Calculated properties

The etch step (*Si)SiI3 + HCl(g) → *SiH + SiI3Cl(g) (HCl breaking the last Si-Si back bond) on (111) surface of silicon with every outermost atom terminated by a single hydrogen atom (1.15 nm² slab model) was studied in r2SCAN+rVV10 (remark: not checked against measurements), where its energy of adsorption before reaction (negative = favourable) equals -0.23 eV, its relative energy of the separated products (separated reactants = 0) equals -0.46 eV, its energy of the adsorbed products relative to the separated reactants equals -0.81 eV and its desorption energy of the gas-phase product equals 0.35 eV.
The etch step (*NH)2(*O)SiF + HF(g) → (*NH)(*O)SiF2···*NH2 (HF adding across the Si-N back bond; NH in place of two of the site's O neighbours) on α-cristobalite SiO2(101) with 4.9 single silanols per nm² (1.63 nm² cell) was studied in ωB97M-V//r2SCAN+rVV10 (remark: not checked against measurements), where its adsorption energy of the reactant in the initial state, negative when bound equals -0.45 eV, its reaction energy from the separated reactants to the product equals -0.31 eV and its energy of reaction at the most stable site found, referenced to the separated reactants equals -0.50 eV.